Computed values

With rev-vdW-DF2, we obtain for a single Co adatom on uncoated InP(110) (remark: the same calculation in r2SCAN+rVV10 missed its lab check on barriers; a lower site was missed; the adatom is metastable, as it's lower once it enters or rearranges the surface; it may sink or react before it hops; it lies within the top layers, so is no ordinary adatom) a lowest-barrier direction's hop activation energy of 0.226 eV. With rev-vdW-DF2, we obtain for a single H adatom on monolayer 1T-PtS2 (remark: the same calculation in r2SCAN+rVV10 missed its lab check on barriers) a lowest-barrier direction's hop activation energy of 0.593 eV. Calculations on a single V adatom on bare Si(100), with buckled dimers (p(2×2)) with GGA-PBEsol (remark: the same calculation in r2SCAN+rVV10 missed its lab check on barriers; the adatom is metastable, as it's lower once it enters or rearranges the surface; it lies within the top layers, so is no ordinary adatom; assumes that the spin changes freely along the path; functionals disagree on its spin) yield a lowest-barrier direction's hop activation energy of 1.753 eV. Calculations on a single Zr adatom on uncoated AlN(10$\bar{1}$0) with rev-vdW-DF2 (remark: the same calculation in r2SCAN+rVV10 missed its lab check on barriers) yield a lowest-barrier direction's hop activation energy of 1.018 eV and a second-lowest directional hopping barrier for surface diffusion of 3.131 eV. With GGA-PBEsol, we obtain for a Pd adatom on Mo(211) (remark: the same calculation in r2SCAN+rVV10 missed its lab check on barriers) a lowest-barrier direction's hop activation energy of 0.293 eV, a second-lowest directional hopping barrier for surface diffusion of 1.324 eV and an energy barrier for the exchange mechanism with a surface atom of 1.657 eV. With RPBE, we obtain for an isolated gold adatom on the (111) surface of aluminum subjected to 1.5% tensile biaxial strain (remark: not checked against measurements) a lowest-barrier direction's hop activation energy of 0.119 eV and an energy barrier for the exchange mechanism with a surface atom of 0.465 eV. With GGA-PBEsol, we obtain for a single W adatom on Cu(100) with Ni in a quarter of its top layer (remark: not checked against measurements; functionals disagree on its spin; the added element's arrangement is assumed) a lowest-barrier direction's hop activation energy of 1.422 eV. With GGA-PBEsol, we obtain for a lone indium adatom on otherwise adsorbate-free β-Si$_3$N$_4$(0001) (remark: the same calculation in r2SCAN+rVV10 missed its lab check on barriers; the adatom is metastable, as it's lower once it enters or rearranges the surface; the surface is metastable, as it has a lower form) a lowest-barrier direction's hop activation energy of 0.427 eV. With r2SCAN+rVV10, we obtain for a single N atom adsorbed on monolayer 1T-HfS$_2$ (remark: this method missed its lab check on barriers; the adatom is metastable, as it's lower once it enters or rearranges the surface; it may sink or react before it hops; may depend on the cell and k-mesh) a lowest-barrier direction's hop activation energy of 1.314 eV. With r2SCAN+rVV10, we obtain for a single Co adatom on the Ta(110) surface alloy with 25 at.% Mg in the outermost layer (remark: not checked against measurements; functionals disagree on its spin; the added element's arrangement is assumed) a lowest-barrier direction's hop activation energy of 1.166 eV and an energy barrier for the exchange mechanism with a surface atom of 1.089 eV. Calculations on a single H adatom on uncoated InAs(110) with GGA-PBEsol (remark: the same calculation in r2SCAN+rVV10 missed its lab check on barriers) yield a lowest-barrier direction's hop activation energy of 0.867 eV and a second-lowest directional hopping barrier for surface diffusion of 1.012 eV. Calculations on a single Mo atom adsorbed on monolayer 1T-PtSe$_2$ with rev-vdW-DF2 (remark: the same calculation in r2SCAN+rVV10 missed its lab check on barriers; the adatom is metastable, as it's lower once it enters or rearranges the surface; it may sink or react before it hops; assumes that the spin changes freely along the path) yield a lowest-barrier direction's hop activation energy of 0.966 eV. With GGA-PBEsol, we obtain for a Zr adatom on Rh(110) (remark: the same calculation in r2SCAN+rVV10 missed its lab check on barriers; the adatom is metastable, as it's lower once it enters or rearranges the surface) a lowest-barrier direction's hop activation energy of 0.224 eV, a second-lowest directional hopping barrier for surface diffusion of 1.568 eV and an energy barrier for the exchange mechanism with a surface atom of 0.455 eV. Calculations on an adsorbed Al monomer on compressively strained Ag(111) (1.5%, biaxial) with RPBE (remark: not checked against measurements) yield a lowest-barrier direction's hop activation energy of 0.048 eV. Calculations on a single P adatom on monolayer 1T-ZrS2 with r2SCAN+rVV10 (remark: this method missed its lab check on barriers) yield a lowest-barrier direction's hop activation energy of 0.360 eV. Calculations on an Ir adatom on Pt(100) with RPBE (remark: the same calculation in r2SCAN+rVV10 missed its lab check on barriers; functionals disagree on its spin) yield a lowest-barrier direction's hop activation energy of 1.280 eV and an energy barrier for the exchange mechanism with a surface atom of 0.151 eV. Calculations on one Cl adatom on a single-layer h-BN sheet with GGA-PBEsol (remark: the same calculation in r2SCAN+rVV10 missed its lab check on barriers) yield a lowest-barrier direction's hop activation energy of 0.216 eV. With r2SCAN+rVV10, we obtain for a Zr adatom on Hf(0001) (remark: this method missed its lab check on barriers; the slab's magnetism may be an artefact) a lowest-barrier direction's hop activation energy of 0.024 eV. Calculations on a single V adatom on one-layer MoTe$_2$ with rev-vdW-DF2 (remark: the same calculation in r2SCAN+rVV10 missed its lab check on barriers; a closer site of lower spin may have been missed) yield a lowest-barrier direction's hop activation energy of 0.520 eV.